- WMo7O24 (R3): PBE0 E_g^PBE0 4.35 eV
- monoclinic Al₄BeTe₇ (C2), (110) surface plane: r²SCAN surface energy γ 0.40 J m-2
- tetragonal Au₂CaO₄ (I4₁/a): r2SCANh magnetic moment 0.00 Bohr magnetons per atom
- tetragonal AlOsRe (I4mm), (103) surface plane: r²SCAN surface energy γ 2.38 J m-2